DFT results

## YZr₂Sn (space group #63)
r²SCAN results
nearest neighbours (Zr–Zr): 3.11 Å
nearest neighbours (Zr–Sn): 3.15 Å
nearest neighbours (Y–Sn): 3.17 Å

## Rb₂NpCl₈ (space group #2)
r2SCAN+rVV10 results
nearest neighbours (Cl–Cl): 2.04 Å
nearest neighbours (Np–Cl): 2.58 Å
nearest neighbours (Rb–Cl): 3.30 Å

## Mg₇Al₃ (space group #12)
r²SCAN results
nearest neighbours (Mg–Al): 2.95 Å
nearest neighbours (Mg–Mg): 3.04 Å

## Ca(AsF₆)₂ (space group #122)
r²SCAN results
nearest neighbours (As–F): 1.69 Å
nearest neighbours (Ca–F): 2.30 Å

## Ca₂P₆O₁₇ (space group #4)
r²SCAN results
nearest neighbours (P–O): 1.46 Å
nearest neighbours (Ca–O): 2.25 Å

## Pd₅PtAu₆ (space group #71)
r²SCAN results
nearest neighbours (Pd–Pt): 2.82 Å
nearest neighbours (Au–Au): 2.83 Å
nearest neighbours (Pd–Au): 2.83 Å

## Au₃Ga₂Te₄ (space group #15)
r2SCAN+rVV10 results
nearest neighbours (Au–Ga): 2.45 Å
nearest neighbours (Au–Te): 2.65 Å

## LaB2C (space group Pbam)
r²SCAN results
nearest neighbours (B–C): 1.60 Å
nearest neighbours (La–C): 2.73 Å

## EuCm3(PO4)4 (space group Cm)
r²SCAN results
nearest neighbours (P–O): 1.54 Å
nearest neighbours (Cm–O): 2.38 Å
nearest neighbours (Eu–O): 2.38 Å

## C₈H₈Br₂N₂OSTe (space group #2)
r2SCAN+rVV10 results
nearest neighbours (C–H): 1.08 Å
nearest neighbours (C–N): 1.31 Å
nearest neighbours (C–C): 1.36 Å
nearest neighbours (O–S): 1.52 Å
nearest neighbours (C–Br): 1.89 Å
nearest neighbours (N–Te): 2.00 Å

## K₄Os₂O₉ (space group #5)
r²SCAN results
nearest neighbours (Os–O): 1.75 Å
nearest neighbours (K–O): 2.61 Å

## Zr₂IrZn₆ (space group #164)
r²SCAN results
nearest neighbours (Ir–Zn): 2.50 Å
nearest neighbours (Zr–Zn): 2.92 Å